First-principles data

DFT-HSE06 run on rhombohedral Pb₃Sn₂SSe₄ [R3m] (remark: doubtful: it includes the strain energy of another functional's geometry) finished: formation energy = -0.5 eV per atom
vdW-DF3-opt2 run on tetragonal BeAg₂SnS₄ [I-42m] (remark: doubtful: the gap is so narrow that the bands may be inverted) finished: hole mass (harmonic mean over directions) = 0.177 m_e
mBJ run on tetragonal Rb₂CaMgSb₂ [P-4m2], with the lattice vectors of Rb₂CaMgBi₂ (remark: doubtful) finished: hole mass (harmonic mean over directions) = 1.101 m_e
DFT-r2SCAN run on tetragonal SnMgS₂ [I-42d] finished: electron effective mass = 0.52 electron masses